Ni5CoSe8 [F-43m]; r2SCAN; average QTAIM atomic volume of Ni: 11.3 Å³; average QTAIM atomic volume of Co: 13.7 Å³; average QTAIM atomic volume of Se: 22.5 Å³
ZnNiLaCa [Amm2]; r2SCAN; imaginary part of the interband dielectric function at 0.5 eV: 103; imaginary part of the interband dielectric function at 0.75 eV: 66; imaginary part of the interband dielectric function at 1 eV: 42; imaginary part of the interband dielectric function at 1.25 eV: 24; imaginary part of the interband dielectric function at 1.5 eV: 24; imaginary part of the interband dielectric function at 2 eV: 17
GaCu5Sc6 [Cmmm]; r2SCAN; bare conduction-electron plasma energy E_p: 3.90 eV; unscreened plasma energy (minimum over polarisation directions): 3.82 eV; lowest bulk plasmon energy: 13.23 eV; plasmonic quality factor −ε_1/ε_2 at 633 nm: 0.08; solar absorptance α_s (opaque): 44 %; T_lum (film thickness 10 nm): 45 %
PbTl2Br2F2 [I4/mmm]; HSE06; calculated band-gap energy: 3.4 eV
MnTi3B4 [Pmmm]; r2SCAN; atomic volume: 10 Å^3/atom
YMn6Ga6 [Imm2]; r2SCAN; Y 4d PDOS at E_F (states/eV/Y atom): 0.50; Mn 3d PDOS at E_F (states/eV/Mn atom): 0.64; Ga 4s PDOS at E_F (states/eV/Ga atom): 0.034; Ga 4p PDOS at E_F (states/eV/Ga atom): 0.25
Hf4Co2AsP [Pm]; r2SCAN; average QTAIM atomic volume of Hf: 14.2 Å³; average QTAIM atomic volume of Co: 17.4 Å³; average QTAIM atomic volume of As: 21.1 Å³; average QTAIM atomic volume of P: 19.8 Å³
Rb6AsF12 [R-3]; r2SCAN; Drude plasma energy ħΩ_p: 0.35 eV; root-mean-square Fermi velocity: 0.41 ×10⁵ m/s; ρλ: 177 ×10⁻¹⁶ Ω m²; minimum plasma frequency: 0.29 eV; max. plasma freq.: 0.44 eV; product of resistivity and electron mean free path along the most favourable axis: 120 ×10⁻¹⁶ Ω m²